First-principles data

Compound  Symmetry  Case  Method  Remark  Result
aqueous cleavage of the Ge-O bond of GeF3-OSiH3 (a cluster model of SiGe's oxide) by H2O2 (keeping its O-O bond)  -  3 further explicit waters, etchant at 1 mol/L, associative path  r²SCAN-D4/SMD//B3LYP-D4  this method missed its lab check  ΔG(separated reactants → product complex) at 25 °C -15.5 kJ mol⁻¹
gas-phase ion-pair formation e⁻ + Zn(iBu) → Zn⁺ + iBu⁻ + e⁻  -  -  CCSD(T)//ωB97X-D3(BJ)  not checked against measurements  thermodynamic energy threshold E_thr at 0 K 9.93 eV
the gas-phase dissociation GaH3(py)⁺ → GaH2(py)⁺ + H  -  py: pyridine  ωB97M-V//ωB97X-D3(BJ)  not checked against measurements  D(0 K) 0.07 eV
HfCl4 on Ge(100)-(2×1) bearing an OH–H pair on every dimer in the same-side (non-alternating) arrangement along the row  -  coverage 0.78 per nm², intact  rev-vdW-DF2//r²SCAN+rVV10  not checked against measurements; at best metastable, as a reacted form is lower in r2SCAN+rVV10  binding energy to the surface (negative if bound) -1.42 eV
fluorinated α-Al2O3(0001), with 15.3 bridging F per nm²  -  etch step *AlF3 + HF(g) → *AlF3-F + H (on 1 O) (HF splitting its H-F bond), 1.37 nm² cell  HSE06-D3(BJ)//r²SCAN+rVV10  not checked against measurements  reactant adsorption energy (negative if bound) -0.14 eV
Rh(100) surface carrying 13.9 adsorbed oxygen atoms per nm², with no termination before adsorption  -  reaction H2O(g) → O(surface) + H2(g), 1.15 nm² cell  RPBE//r²SCAN+rVV10  r2SCAN+rVV10 missed its lab check; a rebuilt layer, which a real surface needn't reach  average reaction energy from zero to this coverage 1.18 eV
hydroxylated (001) surface of anatase TiO2 with 4.7 terminal OH groups per nm²  -  surface O atom (bonded to Ti, and to Ti of the adsorbate; accepting an H bond from O; 0.3 Å below the adsorbate-free surface's top heavy atom) beside the adsorbed product of the step O-H* + O-Ti(NMe2)3* → (O)2Ti(NMe2)2* + HNMe2 (earlier: Ti(NMe2)4 binds at O-H and loses NMe2 as HNMe2), coverage 0.78 per nm²  PBEsol ΔSCF on r²SCAN+rVV10 geometries  its lab check passed, but had no case like this; the real surface's full reconstruction is left out; the product may have lower forms  BE(O 1s) relative to E_vac of the surface prior to adsorption (single-line experimental calibration) 535.91 eV; O 1s CLS relative to the substrate component 0.23 eV
surface reaction CH3C(O)NCH* + O* ⟶ CH3C(O)NC* + OH* on the Ir(111) slab  -  -  optB88-vdW//rev-vdW-DF2  not checked against measurements  reaction energy with each species adsorbed separately -0.03 eV
amorphous Si3N4 with 4.3 NH2 and 4.3 NH per 100 Å² of surface  -  reaction Ru(tmm)(CO)3 → Ru(tmm)(CO)2* + CO (Ru(tmm)(CO)3 = tricarbonyl(trimethylenemethane)ruthenium) at a full inhibitor layer of butanoic acid (bound by nPrCOOH + NH2* → C4H7O2* + NH3; 4.3 per nm²), 1.16 nm² cell  r²SCAN+rVV10  not checked against measurements; from a constrained structure, not a true saddle; its edge-sharing tetrahedra may be unusually reactive; one patch of a glass that a learned potential made; the slab has a lower form  transition-state level, with the zero of energy at the separated reactants 2.98 eV; activation barrier from the adsorbed state 3.53 eV; ΔETS = ETS(with inhibitor) − ETS(without inhibitor), best site on each surface 2.06 eV
Li2AuGe  F-43m  r2SCAN structure  r²SCAN with spin–orbit coupling + Boltzmann transport with a constant mean free path  the same calculation in r2SCAN missed its lab check  effective carrier density derived from the magnitude of the averaged Hall coefficient at 295 K 2.91 ×10²² cm⁻³; Hall mobility per nm of mean free path at 295 K 1.90 cm²/(V s)
the sublimation 1/2 Ga2(C4H7O2)2(Et)4(s) → GaC8H17O2(g) (C4H7O2 has SMILES CC(=O)C(C)[O-])  -  molecular crystal, space group P-1, 2 formula units per primitive cell, hypothetical packing copied from the Al analogue, an ordered model of a disordered crystal  r²SCAN+rVV10//rev-vdW-DF2  the same calculation in rev-vdW-DF2 missed its lab check on differences between like compounds  magnitude of the static lattice energy (vibrations neglected) 126.5 kJ mol⁻¹; sublimation enthalpy at 298 K, estimated as the static lattice energy magnitude minus 2RT 121.6 kJ mol⁻¹
wurtzite gallium(III) nitride  -  F interstitial, net spin 1 μB at charge 0 and 0 μB at charge -1  HISS  one charge is never the lowest (negative U)  total mass-weighted distortion ΔQ (0/-1) 5.82 amu^½ Å; ΔR_max between charge states 0 and -1 0.57 Å
an adlayer of atomic Cl on Si-terminated hexagonal MoSi2(10-11)  -  1.07 nm² cell  optB88-vdW//rev-vdW-DF2  not checked against measurements; the surface itself rearranges; at best metastable in rev-vdW-DF2; may be far too high, as forms that rebuild the surface were set aside  average formation energy per adsorbed species at 13.1 per square nanometre, relative to Cl2 in the gas phase -1.48 eV
amorphous In2O3 (a-In2O3)  -  In atom (bonded to 5 O; to 6 O without the defect; 2.99 Å from the defect) at interstitial H (charge -1; as a hydroxyl; nearest metals In at 2.6 Å, In at 2.7 Å, In at 2.8 Å, In at 2.9 Å and In at 3.0 Å)  r2SCAN  such values missed their lab check, which had only other elements; a learned potential made the glass; metals trap two of the electrons, and in HSE06 such forms are almost never as stable as charge +1; includes a lasting rearrangement of the glass  ¹¹⁵In NQCC (C_Q) 185 MHz; quadrupole asymmetry parameter η 0.26
gas-phase reaction Al(CH3CH(CH2)CH3)2(acac) → Al(CH3CH(CH2)CH3)(acac) + CH3CH(CH2)CH3  -  acac: acetylacetonate  r²SCAN-D4//PBE0-D3(BJ)  not checked against measurements  ΔHr(T = 298 K) 287.4 kJ mol⁻¹
(011)-twinned MnP-type NiSi with Si replaced by P at the twin boundary  -  1.51 solute atoms per nm²  RPBE  not checked against measurements  most-stable-site segregation energy, bulk NiSi same-site reference, negative when bound -0.09 eV
ligand dissociation Cu(CH3NC(CH3)NCH2)* → Cu* + CH3NC(CH3)NCH2* on the Al-terminated (001) face of θ-CuAl2  -  -  harmonic transition-state theory on r²SCAN+rVV10//rev-vdW-DF2  the same calculation in rev-vdW-DF2 missed its lab check on barriers; no saddle, as the path falls straight to the products  log10 of the forward rate coefficient in s⁻¹ at 200 °C 9.9; log10 of the forward rate coefficient in s⁻¹ at 300 °C 10.3; log10 of the forward rate coefficient in s⁻¹ at 400 °C 10.5
Al4C5Zr2  No. 166  r2SCAN structure  LAK + Boltzmann transport with a constant relaxation time  the same calculation in r2SCAN missed its lab check on Hall coefficients for a constant mean free path; so anisotropic that a polycrystal's value can lie far from the mean  low-field ordinary Hall constant at 295 K for a field applied along the a direction (positive if hole-like) 7.53 ×10⁻¹⁰ m³/C; low-field ordinary RH (295 K, H ∥ c) -11.2 ×10⁻¹⁰ m³/C; 295 K ordinary Hall coeff. (low field, avg. over directions, − for electrons, + for holes) 1.29 ×10⁻¹⁰ m³/C
dissociative (e,2e) ionization of gas-phase YH2(OH) to OH⁺ and neutral YH2  -  -  CCSD(T)//ωB97X-D3(BJ)  not checked against measurements  thermodynamic energy threshold E_thr at 0 K 18.65 eV
reaction Ta((CH3)3CN)(N(CH3)2)3(g) + 2 SiHCl3(g) → TaSi2(s) + CH3C(CH2)CH3(g) + 2 CH3NCH2(g) + 2 HCN(g) + 3/2 H2(g) + 6 HCl(g)  -  -  r²SCAN+rVV10//rev-vdW-DF2  this method missed its lab check, putting depositions too far uphill  ΔEel for the reaction 12.24 eV; free energy change of the reaction at 200 °C, 1 bar of each gas 4.65 eV; free energy change of the reaction at 300 °C, 1 bar of each gas 3.30 eV; free energy change of the reaction at 400 °C, 1 bar of each gas 1.95 eV
the aqueous cleavage of the Si-O bond of Si(CH3)3-OSi(OH)3 (a cluster model of a silylated oxide or low-k film) by water (helped by ethylenediamine)  -  3 further explicit waters, etchant at 1 mol/L, associative path  PBE0-D3(BJ)/SMD//B3LYP-D4  this method missed its lab check; the change with temperature is unreliable  log10 k (Eyring, per bond, k in s⁻¹, 80 °C, 1 M etchant) -2.0
amorphous In-Ga-Zn oxide (In:Ga:Zn = 1:1:2)  -  O atom (of a hydroxyl; neighbours Zn at 1.92 Å (which has 4 O), Zn at 2.01 Å (4 O), In at 2.45 Å (6 O); H at 0.988 Å; 0.99 Å from the defect) at interstitial H (charge +1; as a hydroxyl; nearest metals Zn at 2.3 Å, Zn at 2.5 Å, Ga at 2.5 Å, In at 2.9 Å and Ga at 3.0 Å)  HSE06 ΔSCF on r²SCAN geometries  a learned potential made the glass; without the cell's charged background, about 0.2 eV higher per unit of positive charge  O 1s core-level binding energy shift relative to the O average in the defect-free film 1.10 eV
antipolar orthorhombic (Pbca) Hf0.5Zr0.5O2 with Si on 6.25% of the cation sites  -  clamped to the polar phase's (111) plane at +1% biaxial strain, in its own lowest orientation, one quasi-random Hf15Zr15Si2O64 cell  HSE06 on r²SCAN+rVV10 geometries  not checked against measurements  calculated band gap (counting any defect levels) 5.2 eV
neodymium-doped wurtzite AlN (16.7% of cation sites)  -  stress-free, one quasi-random Al40Nd8N48 cell, uniform polarization reversal through the layered hexagonal structure  LDA  the same calculation in r2SCAN+rVV10 missed its lab check; real films switch at far lower fields  intrinsic Ec from the steepest slope of the path (forward) 32.7 MV/cm; Ec,int from the path's maximum slope, backward direction 29.2 MV/cm
interstitial H in amorphous Ga-Zn oxide (Ga:Zn = 2:1)  -  charge -1, with H bonded to Ga at 1.57 Å, and 2.73 Å from the nearest O  r2SCAN  a learned potential made the glass; this method's wavenumbers just missed their lab check  highest-frequency H vibrational mode (harmonic) 1846 cm-1; Bader charge of H -0.42 e
CH3(a) → CH2(a) + H(a) on NiAl(110)-Al/Ni  -  -  rev-vdW-DF2  not checked against measurements  reaction energy with each species adsorbed separately 0.40 eV
aqueous-phase Ge–H bond breaking by F⁻ attack on a GeH(GeH3)2–H cluster representing germanium  -  4 further explicit waters, etchant at 1 mol/L, direct path with no adduct  ωB97M-V/SMD//B3LYP-D4  this method missed its lab check; the change with temperature is unreliable; ωB97M-V's barriers for Ge and SiGe are far above those from measured etch rates  Gibbs free energy of activation ΔG‡ at 80 °C for the greatest climb from the reactants or any previously reached minimum 181.1 kJ mol⁻¹; log10 k (Eyring, per bond, k in s⁻¹, 80 °C, 1 M etchant) -13.9
isolated Se⁰–Sn⁰ atom pair  -  lowest electronic state found, relative to the separate atoms  scalar-relativistic Hartree-Fock  not checked against measurements  pair potential V(r) at r = 0.3 Å 10188.1 eV; pair potential V(r) at r = 0.35 Å 6901.6 eV; pair potential V(r) at r = 0.4 Å 4889.7 eV; pair potential V(r) at r = 0.45 Å 3440.9 eV; pair potential V(r) at r = 0.5 Å 2476.9 eV; pair potential V(r) at r = 0.6 Å 1396.5 eV
Al3Zr4  No. 191  off-center Cl on the Zr site, the 2d Zr site  r2SCAN  -  relaxation volume in a 189-site supercell 4.9 Å^3; separation between the defect atom and its nearest Zr neighbour 2.56 Å; displacement of the Cl defect atom from its site center 1.05 Å
amorphous InGaZnO4 (a-InGaZnO4)  -  O atom (neighbours Ga at 1.81 Å (which has 3 O), Zn at 2.06 Å (4 O), In at 2.19 Å (5 O); 2.81 Å from the defect) at an O vacancy (charge +1; the missing O was bonded to 1 In, 1 Ga and 2 Zn; nearest metals Ga at 1.8 Å, Zn at 2.1 Å, Zn at 2.1 Å, In at 2.7 Å and In at 3.2 Å)  r2SCAN  not checked against measurements; a learned potential made the glass; this form is never the stable one in HSE06  ¹⁷O a_iso -55.0 MHz; ¹⁷O hyperfine coupling Axx (smallest-magnitude principal value) -38.6 MHz; oxygen-17 principal hyperfine parameter A of intermediate magnitude -39.4 MHz; ¹⁷O HFC tensor principal value of greatest magnitude -86.9 MHz
an isolated pair of neutral F atoms  -  lowest electronic state found, relative to the separate atoms  scalar-relativistic PBE0  not checked against measurements  pair potential V(r) at r = 0.3 Å 861.3 eV; pair potential V(r) at r = 0.35 Å 596.1 eV; pair potential V(r) at r = 0.4 Å 417.2 eV; pair potential V(r) at r = 0.45 Å 294.8 eV; pair potential V(r) at r = 0.5 Å 210.5 eV; pair potential V(r) at r = 0.6 Å 108.9 eV
AlCl3 on bare C-type (bixbyite) Y2O3(111)  -  coverage 0.52 per nm², intact  HSE06-D3//r²SCAN+rVV10  not checked against measurements; counts from the monomer, though the vapour can be largely dimers; at best metastable, as a reacted form is lower in r2SCAN+rVV10  binding energy to the surface (negative if bound) -4.34 eV